When a neutral Ag vacancy in Ag2ZnSnTe4 (I-4) is calculated with r2SCAN+rVV10, the change in total cell magnetization due to one vacancy is 0.00 Bohr magnetons.
When Cu2SiTe3 (Cc) is calculated with HSE06 hybrid DFT, the calculated band gap is 1.02 eV.
When a Fe interstitial defect in monoclinic HfSi2O6 (C2/c) is calculated with r2SCAN meta-GGA, the Fe–host binding energy for a single guest atom is -4.07 eV, the effective volume of one added iron atom is 0.1 Å3 and the total magnetic moment of the cell with one extra Fe atom relative to the pristine cell is 2 Bohr magnetons.
We ran HSE06 with spin-orbit coupling on tetragonal Ag2CuPTe4 (I-4) and found that its HSE06 band-gap energy (SOC included) is 0.33 eV, its spin-orbit split-off energy ΔSO (HSE06) is 0.723 eV, its VBM spin splitting (HSE06) is 23 meV, its coefficient of the k-linear term in the valence-band-edge spin splitting calculated with HSE06 is 0.60 eV Å, its HSE06 Rashba fraction of the VBM spin texture is 0.00 % and its HSE06 share of the spin texture along one axis near the VBM is 50 %.
We ran r2SCAN meta-GGA on Sc5Sb4Se (R-3m) and found that its ⟨γ⟩_Wulff is 0.53 J m-2, its fractional area of the dominant set of symmetry-equivalent faces on the Wulff polyhedron is 100 %, its equilibrium morphology flatness is 1, its elongation of the Wulff polyhedron is 1, its equilibrium crystal shape (ECS) sphericity Ψ is 0.81 and its formation energy E_f of 5 nm NPs is -1.134 eV per atom.
When Pd on Sc's site in Sc2S3 (Fddd) is calculated with the study of a defect (r2SCAN, against HSE06's band edges), the ΔHf of the defect at EF = E_VBM + Eg/2 in its most favorable growth limit is 1.11 eV.
When the (20-1) surface of Ta2Nb5W5 (C2/m) is calculated with r2SCAN meta-GGA, the surface energy per unit area is 2.89 J m-2.
When trigonal hafnium tantalum carbide (HfTa2C3) (P-3m1) is calculated with DFT (PBEsol), the bulk elastic modulus is 312 GPa.
We ran r2SCAN+rVV10 on the (10-10) surface of Y6Cu2Ag (P-62m) and found that its work function is 2.88 eV.
We ran BEEF-vdW, on RPBE's structures on a (331) slab of cubic palladium sulfide (Pd3S4) (Fd-3m) and found that its H adsorption energy (BEEF-vdW) is -0.05 eV, its adsorption energy ΔE_ads of CO calculated with the BEEF-vdW functional is -0.91 eV and its BEEF-vdW adsorption energy difference E_ads(H) − E_ads(CO) is 0.86 eV.
When orthorhombic lithium magnesium chloride (Li2MgCl4) (Imma) is calculated with r2SCAN+rVV10, the formation enthalpy is -2.17 eV per atom.
We ran HSE06 hybrid DFT on LiCaP (Pnma) and found that its calculated band gap is 2.00 eV.
When orthorhombic Zr3CP (Cmcm) is calculated with r2SCAN meta-GGA, the formation enthalpy is -1.17 eV per atom.
When gamma-Ca2SiO4 is calculated with r2SCAN (on a learned potential's structures, which DFT didn't relax again where its forces were small, with any size correction from that potential's own relaxations), the Em (Cu_i, lowest-barrier path) is 0.324 eV.
We ran r2SCAN meta-GGA on orthorhombic YPdCd2 intermetallic (Cmcm) and found that its magnetization M is 0.00 μB per atom.
We ran r2SCAN+rVV10 on tetragonal magnesium mercury sulfide (MgHgS2) (P-4m2) and found that its bulk elastic modulus is 61 GPa.